PBE run on trigonal Y5Bi3Br6 in P31m finished: magnetic moment = 0.00 Bohr magnetons per atom
r²SCAN+U run on tetragonal KVMoF6 in P42/mmc finished: magnetic moment = 0.00 Bohr magnetons per atom